DFT results

- TaSi2 (space group P6_222), exchange of a host Si atom with a neighboring Si vacancy, d = 2.62 Å, Δ(x, y, z) = (0.32, 0.63, 0) in fractional coordinates: GGA-PBEsol (remark: not checked against measurements) migration barrier 0.69 eV
- AlHf (space group Cmcm), exchange of a host Hf atom with a neighboring Hf vacancy, d = 4.12 Å, Δ(x, y, z) = (0, -0.33, 0.5) in fractional coordinates: RPBE (remark: not checked against measurements) migration barrier 4.12 eV
- Rh (space group Fm-3m), exchange of a solute Hf atom with a neighboring Rh vacancy, d = 2.69 Å, Δ(x, y, z) = (0, 0.5, 0.5) in fractional coordinates: r²SCAN (remark: not checked against measurements) migration barrier 1.05 eV
- Zr4Al3 (space group P6/mmm), jump of one host Zr atom into a neighboring Zr vacancy, 2.58 Å jump with fractional vector 0, 0, 0.48, from the 2e Zr site to an equivalent one: RPBE (remark: not checked against measurements; not relaxed in its magnetic state) migration barrier 0.14 eV
- IrSi (space group Pnma), jump of one host Ir atom into a neighboring Ir vacancy, 2.83 Å jump with fractional vector -0.5, 0, 0.09: r²SCAN (remark: not checked against measurements; the crystal distorts easily, so it may depend on the cell; may depend on the cell's size; another atom leaves its site on the way) migration barrier 2.76 eV
- Mo3Al8 (space group C2/m), exchange of a host Mo atom with a neighboring Mo vacancy, 3.63 Å hop between equivalent Mo 2a sites, jump vector (0, -1, 0) in fractional coordinates, β = 101°: r²SCAN (remark: not checked against measurements; not relaxed in its magnetic state; another atom leaves its site on the way) migration barrier 7.20 eV
- Ir (space group Fm-3m), jump of one solute Ga atom into a neighboring Ir vacancy, 2.72 Å jump with fractional vector 0, 0.5, 0.5: GGA-PBEsol (remark: not checked against measurements) migration barrier 0.40 eV
- Al6Re (space group Cmcm), jump of one host Al atom into a neighboring Al vacancy, 2.69 Å jump with fractional vector 0, 0, 0.3, from the 8f Al site to an equivalent one: RPBE (remark: not checked against measurements) migration barrier 0.41 eV
- Ti5Si3 (space group P6_3/mcm), exchange of a host Ti atom with a neighboring Ti vacancy, initial site 4d (Ti), final site 6g (Ti), separation 3.12 Å, jump vector (-0.08, 0.33, 0.25) in units of the lattice vectors: r²SCAN (remark: not checked against measurements) migration barrier 2.38 eV, saddle-point energy relative to the final state of the forward jump 3.14 eV
- W (space group Im-3m), exchange of a solute Ag atom with a neighboring W vacancy, d = 2.74 Å, Δ(x, y, z) = (0.5, 0.5, 0.5) in fractional coordinates: r²SCAN (remark: not checked against measurements) migration barrier 0.72 eV
- Ag (space group Fm-3m), exchange of a solute Ta atom with a neighboring Ag vacancy, d = 2.9 Å, Δ(x, y, z) = (0, 0.5, 0.5) in fractional coordinates: RPBE (remark: not checked against measurements; not relaxed in its magnetic state) migration barrier 0.84 eV
- LuSi (space group Cmcm), exchange of a host Si atom with a neighboring Si vacancy, d = 4.13 Å, Δ(x, y, z) = (-1, 0, 0) in fractional coordinates: GGA-PBEsol (remark: not checked against measurements) migration barrier 4.29 eV
- Mo (space group Im-3m), exchange of a solute Si atom with a neighboring Mo vacancy, d = 2.73 Å, Δ(x, y, z) = (0.5, 0.5, 0.5) in fractional coordinates: RPBE (remark: not checked against measurements) migration barrier 0.39 eV
- NiSi (space group Pnma), exchange of a host Ni atom with a neighboring Ni vacancy, d = 2.64 Å, Δ(x, y, z) = (-0.5, 0, 0.12) in fractional coordinates: r²SCAN (remark: not checked against measurements) migration barrier 2.55 eV
- Ru (space group P6_3/mmc), exchange of a solute Cr atom with a neighboring Ru vacancy, d = 2.64 Å, Δ(x, y, z) = (0.33, 0.67, 0.5) in fractional coordinates: RPBE (remark: not checked against measurements) migration barrier 1.32 eV
- AlAu (space group P2_1/m), exchange of a host Al atom with a neighboring Al vacancy, Al(2e, NN Au at 2.59 Å) → equivalent site, 2.94 Å hop, fractional displacement (-0.11, -0.5, 0.36), cell angle β = 92°: RPBE (remark: not checked against measurements) migration barrier 0.62 eV
- LiAl3 (space group Pm-3m), exchange of a host Al atom with a neighboring Al vacancy, d = 2.83 Å, Δ(x, y, z) = (0, 0.5, 0.5) in fractional coordinates: RPBE (remark: not checked against measurements) migration barrier 0.63 eV
- Au (space group Fm-3m), exchange of a solute Fe atom with a neighboring Au vacancy, d = 2.92 Å, Δ(x, y, z) = (0, 0.5, 0.5) in fractional coordinates: r²SCAN (remark: not checked against measurements) migration barrier 0.54 eV
- AlCu (space group C2/m), exchange of a host Cu atom with a neighboring Cu vacancy, 2.54 Å hop from Wyckoff site 2a to the Wyckoff 4i site of Cu with shortest bond 2.38 Å (to Al), jump vector (0.26, 0, 0.24) in fractional coordinates, cell angle β = 125°: RPBE (remark: not checked against measurements) migration barrier 1.36 eV, saddle-point energy relative to the final state of the forward jump 1.23 eV
- Al3Ru2 (space group I4/mmm), exchange of a host Ru atom with a neighboring Ru vacancy, d = 3.02 Å, Δ(x, y, z) = (0, 0, -0.21) in fractional coordinates: r²SCAN (remark: not checked against measurements) migration barrier 2.15 eV
- AlPt (space group P2_13), exchange of a host Al atom with a neighboring Al vacancy, d = 3.02 Å, Δ(x, y, z) = (-0.19, 0.31, 0.5) in fractional coordinates: GGA-PBEsol (remark: not checked against measurements) migration barrier 1.07 eV
- Ni2Si (space group Pnma), exchange of a host Ni atom with a neighboring Ni vacancy, Ni(4c) → Ni(4c), d = 2.56 Å, jump vector (-0.13, 0, -0.35) in units of a, b, c, nearest neighbor Si at 2.32 Å from the initial site and 2.29 Å from the final site: GGA-PBEsol (remark: not checked against measurements) migration barrier 1.12 eV, saddle-point energy relative to the final state of the forward jump 1.05 eV
- TiSi2 (space group Fddd), exchange of a host Ti atom with a neighboring Ti vacancy, jump vector 0.25a + 0.25b + -0.25c, length 3.19 Å, where a is the shortest and c the longest cell edge: r²SCAN (remark: not checked against measurements) migration barrier 3.84 eV
- MoAl5 (space group R-3c), exchange of a host Al atom with a neighboring Al vacancy, Al(18e) → equivalent Al(18e), d = 2.79 Å, jump vector (-0.66, -0.34, 0) in units of a, b, c: RPBE (remark: not checked against measurements) migration barrier 0.45 eV
- HfSi (space group Pnma), jump of one host Si atom into a neighboring Si vacancy, 2.45 Å jump with fractional vector -0.09, 0.5, 0.28: RPBE (remark: not checked against measurements) migration barrier 0.84 eV
- Cu (space group Fm-3m), exchange of a solute Hf atom with a neighboring Cu vacancy, d = 2.53 Å, Δ(x, y, z) = (0, 0.5, 0.5) in fractional coordinates: GGA-PBEsol (remark: not checked against measurements; may depend on the cell's size) migration barrier 0.24 eV
- Al3Ir (space group P63/mmc), jump of one host Al atom into a neighboring Al vacancy, 2.64 Å jump with fractional vector 0, 0, 0.34, from the 4f Al site to an equivalent one: r²SCAN (remark: not checked against measurements; the lattice has imaginary phonons in one or more functionals; sensitive to the k-points) migration barrier 0.68 eV
- Al (space group Fm-3m), exchange of a solute Cr atom with a neighboring Al vacancy, d = 2.83 Å, Δ(x, y, z) = (0, 0.5, 0.5) in fractional coordinates: r²SCAN (remark: not checked against measurements) migration barrier 1.16 eV
- Ta (space group Im-3m), exchange of a solute Zn atom with a neighboring Ta vacancy, d = 2.86 Å, Δ(x, y, z) = (0.5, 0.5, 0.5) in fractional coordinates: GGA-PBEsol (remark: not checked against measurements) migration barrier 0.60 eV
- AlCu3 (space group Pmmn), exchange of a host Al atom with a neighboring Al vacancy, migration vector (-1, 0, 0) in lattice coordinates, length 4.19 Å, a < b setting: GGA-PBEsol (remark: not checked against measurements) migration barrier 4.04 eV
- HfSi2 (space group Cmcm), exchange of a host Hf atom with a neighboring Hf vacancy, d = 3.66 Å, Δ(x, y, z) = (-1, 0, 0) in fractional coordinates: RPBE (remark: not checked against measurements; another atom leaves its site on the way) migration barrier 5.03 eV
- Nb (space group Im-3m), exchange of a solute Co atom with a neighboring Nb vacancy, d = 2.86 Å, Δ(x, y, z) = (0.5, 0.5, 0.5) in fractional coordinates: RPBE (remark: not checked against measurements) migration barrier 1.01 eV